formula; space group; case; functional; theoretical electronic band gap [eV]; measured
TaNbO₅; Pmn2₁; -; r2SCAN meta-GGA; 2.6; -
Hg₃S₂Te; C2; +1.2% (100) biaxial strain; HSE06 hybrid DFT; 1.2; -
h-BN; P63/mmc; +3.6% shear strain between [1-100] and [11-20]; GFN1-xTB (tight binding); 3.4; unstrained BN (hexagonal, P63/mmc): band gap = 6.4 eV (approximate)
Sn2S2SeTe; P3m1; +1.12% shear strain between [11-20] and [1-100]; DFT-LDA; 0.0; -